PtCoTi<sub>6</sub> (I4/mmm), -1% equibiaxial strain in (001) by r2SCAN -> energy difference ΔE with respect to the unstrained lattice 1.957 meV atom⁻¹, mean in-plane stress σ<sub>∥</sub> (positive = tensile) -1.913 GPa
SmAsO4 (I41/a), +0.8% biaxial strain in the (001) plane by PET-OMat-S (machine-learned potential) -> energy difference ΔE with respect to the unstrained lattice 1.303 meV atom⁻¹, mean in-plane stress σ<sub>∥</sub> (positive = tensile) 2.030 GPa
Sc<sub>2</sub>AsTe (R-3m), +3% strain along the [11-20] axis, no transverse cell relaxation by CHGNet 0.3.0 (machine-learned potential) -> energy difference ΔE with respect to the unstrained lattice 4.182 meV atom⁻¹, uniaxial stress σ (positive in tension) 1.989 GPa
ordered PbS<sub>0.25</sub>Te<sub>0.75</sub> (P4/mmm), [001] axis strained uniaxially by +1% by PET-OMat-S (machine-learned potential) -> energy difference ΔE with respect to the unstrained lattice 0.919 meV atom⁻¹, uniaxial stress σ (positive in tension) 0.861 GPa
Ti<sub>2</sub>PbBaO<sub>6</sub> (Amm2), [010] axis strained uniaxially by +0.8% by PBEsol -> energy difference ΔE with respect to the unstrained lattice 0.479 meV atom⁻¹, uniaxial stress σ (positive in tension) 1.706 GPa
ordered Sn<sub>0.5</sub>Ge<sub>0.5</sub>Se (C2/m), [0001] axis strained uniaxially by +2% by TM -> energy difference ΔE with respect to the unstrained lattice 1.716 meV atom⁻¹, uniaxial stress σ (positive in tension) 1.115 GPa
PdS (P63/mmc), +1% biaxial strain in the (0001) plane by MACE-MPA-0 (machine-learned potential) -> energy difference ΔE with respect to the unstrained lattice 0.774 meV atom⁻¹, mean in-plane stress σ<sub>∥</sub> (positive = tensile) 0.799 GPa
In<sub>2</sub>AlSe<sub>3</sub> (P1), [010] axis strained uniaxially by +3.6% by SevenNet-0+D3(BJ) (machine-learned potential) -> energy difference ΔE with respect to the unstrained lattice 6.210 meV atom⁻¹, uniaxial stress σ (positive in tension) 1.947 GPa